Simulation summary

- Ru(0001) (clean surface), ordered monolayer of the thiol C2H6S (R-SH → RS* + ½ H2, R = ethyl), coverage 4.54 molecules nm⁻², 2 per surface cell: rev-vdW-DF2 (remark: not checked against measurements) average reaction energy per adsorbate (uncoated surface and gas as reference, negative = favourable) -2.29 eV, monolayer formation energy per unit area from the uncoated surface and the gas (negative if favourable) -10.4 eV/nm², Φ_bare 5.33 eV
- TiO2(101) (anatase, clean surface), ordered monolayer of the thiol C11H24S (R-SH → RS* + H*, R = undecyl, H* on a surface anion), coverage 5.17 molecules nm⁻², 2 per surface cell: rev-vdW-DF2 (remark: not checked against measurements; protons moved, so the layer isn't quite the equation's product) average reaction energy per adsorbate (uncoated surface and gas as reference, negative = favourable) -1.59 eV, monolayer formation energy per unit area from the uncoated surface and the gas (negative if favourable) -8.2 eV/nm²